{"formula": "bare Ru(0001)", "case": "surface Ru atom (bonded to 9 Ru, and to Cl of the adsorbate; level with the adsorbate-free surface's top heavy atom; one of 6 alike) beside reacted InCl3 (split into ClIn (on Ru) and 2 × Cl (on Ru)), coverage 0.99 per nm²", "xc": "r²SCAN ΔSCF on r²SCAN+rVV10 geometries", "remark": "its lab check passed, but had no case like this; other products may be lower", "Fermi-referenced Ru 3d5/2 XPS binding energy calibrated to a single measured peak [eV]": 279.73, "Ru 3d5/2 BE shift from the substrate signal [eV]": -0.27, "ΔBE_initial(Ru 3d5/2) vs. substrate peak [eV]": -0.21, "screening component of the substrate-referenced ruthenium 3d5/2 binding-energy shift [eV]": -0.06}
{"formula": "bare RuAl(110) surface", "case": "surface Ru atom (bonded to 6 Al and 4 Ru, and to 2 Cl of the adsorbate; 0.2 Å above the adsorbate-free surface's top heavy atom) beside reacted GeCl4 (split into ClGe (on Ru) and 3 × Cl (on Al and Ru)), adsorbed at an areal density of 1.00/nm²", "xc": "r²SCAN ΔSCF on r²SCAN+rVV10 geometries", "remark": "its lab check passed, but had no case like this; its calibration, in a metal, may not carry over; other products may be lower", "Fermi-referenced Ru 3d5/2 XPS binding energy calibrated to a single measured peak [eV]": 278.91}